Task: estimate the PBEsol result for Al3GaS6 [R3] (+2.25% uniaxial strain along [0001], other dimensions held).
Answer: energy difference ΔE with respect to the unstrained lattice 4.352 meV per atom and uniaxial stress (+ tensile, − compressive) 3.879 GPa